DFT results

Calculations on an H atom (neighbours Ga at 1.60 Å (which has 3 O); nearest O at 2.71 and 2.79 Å) at an O vacancy holding one H (charge +1; as H on metal; the missing O was bonded to 1 Ga and 2 Zn; nearest metals Ga at 1.7 Å, Zn at 2.2 Å, Zn at 2.3 Å, Ga at 3.2 Å and Ga at 3.4 Å) in amorphous InGaZnO4 with HSE06 on r²SCAN geometries (remark: such values missed their lab check, which had only other elements; a learned potential made the glass) yield a quadrupole coupling C_Q of ²H of 0.069 MHz and a field-gradient asymmetry η of 0.08.